First-principles data

| Crystal | Symmetry | System | Theory | Remark | Result |
|---|---|---|---|---|---|
| (COS)(CO$_2$)$_5$ | P2$_1$, monoclinic | N$_{O}$ | the study of a defect (r2SCAN+rVV10, against HSE06's band edges) | - | defect formation energy at mid-gap under the most favorable growth conditions 3.04 eV |
| ZrPtSi | Pnma, orthorhombic | - | r2SCAN | - | net magnetic moment μ 0.00 Bohr magnetons per atom |
| NaCa$_3$AlAs$_2$Se$_2$ | C2/c, monoclinic | - | an optimally tuned hybrid (PBE-based, with a spin-orbit correction) | - | min. direct gap minus E$_g$ (optimally tuned hybrid DFT) 0.04 eV |
| Ni2GeAs | P-6m2 | - | LDA | - | net magnetic moment μ 0.00 Bohr magnetons per atom |
| Ca2CuAlAs2Se | P2/m | - | r2SCAN | - | net magnetic moment μ 0.00 Bohr magnetons per atom |
| W4As3S8 | P-3 | - | r2SCAN | - | V/N 21.7 Å³/atom |
| Li2Ca5(CO3)6·2H2O | Pc | - | HSE06+D3 | - | computed band gap 7.01 eV |
| Ca2Ta2O7 | Fd-3m | - | PBE0 | - | ΔE$_f$ -3.16 eV atom⁻¹ |
| NaAg$_3$HfTe$_4$ | P-43m, cubic | (100) surface plane | r2SCAN | - | IP 4.40 eV |
| Er5Pd2Au | P4/ncc | interstitial H | r2SCAN | 4f moments left out | binding energy of a single interstitial H atom 1.24 eV; ΔV on adding one H atom 0.3 Å^3; change in total cell magnetisation on addition of one hydrogen atom -0.98 Bohr magnetons |
| Ti$_3$N$_2$S | P6$_3$/mmc, hexagonal | (10-11) surface plane | r2SCAN | - | specific surface energy 1.51 J m⁻² |
| BiSc3O6 | Ia-3 | - | the study of doping limits (r2SCAN, against HSE06's band edges) | - | p-type Fermi level limit above E$_v$ 0.30 eV; n-type doping limit (E$_{CBM}$ − E$_F$) 1.40 eV |
| CrRe$_3$N$_2$ | Amm2, orthorhombic | compare: mixture | LDA against the same mixture relaxed again | - | formation energy with respect to competing phases (LDA) -60 meV per atom |
| Pr2SeS2 | Pnma | - | HSE06+D3 | - | ΔE$_f$ -2.37 eV atom⁻¹ |
| Ca$_2$MgIr$_2$ | Immm, orthorhombic | - | r2SCAN | the magnetic order is undecided | largest local moment 0.27 Bohr magnetons; spontaneous magnetization 0.06 T; absolute spin polarisation at the Fermi level 24 %; energy of the lowest non-ferromagnetic order relative to the ferromagnetic state 1 meV per magnetic atom |
| Lu$_2$Cu$_2$O$_2$(OH)SeS | R-3m, rhombohedral | - | r2SCAN+D4 | - | V/N 14.1 Å³/atom |
| zirconium diphosphide (ZrP$_2$) | I4/mcm, tetragonal | - | r2SCAN | - | ΔE$_f$ -1.10 eV atom⁻¹ |
| CdZn$_2$Sn$_3$N$_6$ | I-42d, tetragonal | - | HSE06 | - | computed min. direct gap 0.98 eV; bandgap calculated with spin–orbit coupling (SOC) 0.98 eV |
| Ru$_4$GaGe$_3$ | Im-3m, cubic | - | r2SCAN | - | signed distance to the hull of all other phases (positive above) 20 meV per atom; electronic density of states at the Fermi level N(E$_F$) 0.23 per eV per atom |
| Ca4Ta2O9 | P21/c | - | r2SCAN | - | ΔE$_f$ -3.34 eV atom⁻¹ |
| (SF6)(F2) | C2/c | (001) surface | r2SCAN | - | IP 9.73 eV |
| PtAu3Al4 | R3 | (10-11) surface | r2SCAN | - | specific surface energy 0.70 J m⁻² |
| La8Pb5Sb | I-4 | - | r2SCAN+rVV10 | - | elongation ratio of the Wulff shape 1; equilibrium crystal shape (ECS) flatness 1; area-weighted mean surface energy from the Wulff construction 1.04 J m⁻²; 5 nm particle formation energy -0.651 eV atom⁻¹; Wulff shape sphericity Ψ 0.98 |
| GeV$_2$O$_4$(OH)$_2$ | Pnma, orthorhombic | - | r2SCAN+U | - | ΔE$_f$ -1.98 eV atom⁻¹ |
| ordered Ga$_{0.25}$Al$_{0.75}$Sb | I-42m, tetragonal | - | r2SCAN+rVV10 | - | V/N 29.0 Å³/atom |
| CaC4 | Cmcm | - | r2SCAN | - | shear modulus μ 57 GPa; elastic modulus 147 GPa |
| Hf$_9$Ti$_3$Os$_8$Pd$_8$ | C2/m, monoclinic | - | r2SCAN | - | computed band gap 0.00 eV |
| Li$_2$MgGeTe$_4$ | Pmn2$_1$, orthorhombic | - | the study of doping limits (r2SCAN, against HSE06's band edges) | - | p-type Fermi level limit above E$_v$ 0.59 eV; n-type doping limit (E$_{CBM}$ − E$_F$) 0.45 eV; doping limit (lesser of n-type and p-type) 0.45 eV |
| NaZr$_6$Al$_6$C$_9$Sb$_2$ | P-3m1, trigonal | - | r2SCAN+rVV10 | - | V/N 14.0 Å³/atom |
| Ca6NiCu5As6 | P-62m | (11-22) surface | RPBE | - | RPBE-calculated carbon adsorption energy ΔE_C* 3.22 eV |
| triclinic zinc molybdate | - | - | r2SCAN | - | optical dielectric constant calculated with r2SCAN 3.55 |
| tetragonal CePd₄Al₈ | No. 139 | - | r2SCAN | - | V/N 16.4 Å³/atom |